First-principles data

According to HSE06, with r2SCAN's spin-orbit correction, hexagonal In<sub>2</sub>TeSe (P-6m2, hexagonal) has a computed band-gap energy (E<sub>g</sub>) in the PV cell of 0.61 eV.

According to HSE06, with r2SCAN's spin-orbit correction, cubic SiAs<sub>4</sub>Te<sub>8</sub> (F-43m, cubic) has a computed band-gap energy (E<sub>g</sub>) in the PV cell of 0.57 eV.